Calculated properties

| Compound | Symmetry | System | Method | Remark | log₁₀ c_eq (dissolved S atoms per host atom, T = 100 °C) | log₁₀ c_eq (dissolved S atoms per host atom, T = 400 °C) | log₁₀ c_eq (dissolved S atoms per host atom, T = 800 °C) |
|---|---|---|---|---|---|---|---|
| NiAl | Pm-3m | interstitial S, under 1 bar each of H2S and H2, if no compound forms | RPBE on rescaled r2SCAN geometries | not checked against measurements | -57.4 | -32.6 | -21.0 |
| orthorhombic titanium disilicide (TiSi2) | Fddd, #70 | interstitial sulfur atom (S_i), host Si forced off its site and replaced there by S, exposed to 1 bar S2 gas, compound formation suppressed | PBEsol on rescaled r2SCAN geometries | not checked against measurements | -25.3 | -16.2 | -11.9 |
| cubic wolfram (W) | Im-3m, #229 | interstitial sulfur atom (S_i), in equilibrium with H2S and H2 at 1 bar each, compound phases excluded | r²SCAN | not checked against measurements | -87.5 | -49.6 | -32.0 |
| cubic ruthenium monoaluminide (RuAl) | Pm-3m, #221 | interstitial sulfur atom (S_i), in equilibrium with H2S and H2 at 1 bar each, compound phases excluded | r²SCAN | not checked against measurements | -43.2 | -25.2 | -16.7 |
| tetragonal copper dialuminide (CuAl2) | I4/mcm, #140 | interstitial sulfur atom (S_i), in equilibrium with S2 at 1 bar, compound phases excluded | r²SCAN | not checked against measurements | -3.0 | -4.1 | -4.5 |